With DFT (r2SCAN), we obtain for Cl at the O position (Cl(O)) (2-fold site) in hexagonal Al2H3P3O9 [P63/m] (1 in every 18 substituted) (remark: doubtful: it includes the strain energy of another functional's geometry) a substitution energy of 4.74 eV.

Calculations on Pb at the In position (Pb(In)) in WZ indium(III) phosphide (1 in every 18 substituted) with DFT (LDA) (remark: doubtful) yield a substitution energy of 1.42 eV.

Calculations on P at the As position (P(As)) in rock-salt yttrium arsenide (1 in every 16 substituted) with DFT (LDA) (remark: doubtful: it includes the strain energy of another functional's geometry) yield a substitution energy of -0.14 eV.

Calculations on Ga at the Zn position (Ga(Zn)) (site 2 of 2) in monoclinic CdZn2O3 [P21] (1 in every 8 substituted) with r²SCAN+rVV10 (remark: doubtful: it includes the strain energy of another functional's geometry) yield a substitution energy of -0.67 eV.